| compound | symmetry | case | method | result |
|---|---|---|---|---|
| GeS₂SeSnTe | - | 2D sheet, +2% in-plane uniaxial strain perpendicular to the shortest lattice vector | PET-OMAD-S (machine-learned potential) | energy relative to the unstrained cell 2.724 meV/atom; uniaxial stress, positive in tension 1.103 N/m |
| Ag₂PbS₄Zn | I4̄2m | - | SevenNet-0 (machine-learned potential) | lowest optical phonon at the zone centre (negative if imaginary) 39.86 cm⁻¹ |
| CdHgZnS3 | P3m1 | - | LDA | volume 22.5 Å³/atom |
| Ge₂N₂O | Cmc2₁ | - | PBE0@PBE | theoretical smallest direct gap 5.207 eV |
| I₆Na₂PbSn | P4/m | - | PET-OMAD-S (machine-learned potential) | volume 42.7 Å³/atom |
| Mg7ZnO8 | Cmmm | - | rigid-ion Morse (force field) | volume 9.5 Å³/atom |
| CoRu3Si8 | Pmmm | on the lattice of CoNi3Si8 | r2SCAN+rVV10 | density of states within about 0.4 eV of the Fermi level 0.405 states/eV per atom |
| CoCuNi₆ | P4/mmm | uniaxially strained by -1.6% along [001] | EAM (force field) | volume 11.0 Å³/atom |
| As₃Ga₅N₂ | Imm2 | - | r2SCAN | longest distance from N to its first shell of neighbours 2.137 Å |
| CoNi₃Si₄ | R3 | - | PBEsol | volume 10.9 Å³/atom |
| NbW₆ | C2/m | biaxial ε_∥ = +3%, (001) plane | GFN1-xTB (tight binding) | energy relative to the unstrained cell 51.02 meV/atom; mean in-plane stress, positive in tension 14.75 GPa |
| LaSe | Fm-3m | on the lattice of LaTe | PBE | density of states within about 0.2 eV of the Fermi level 0.855 states/eV per atom; mean Fermi velocity 4.987 10⁵ m/s |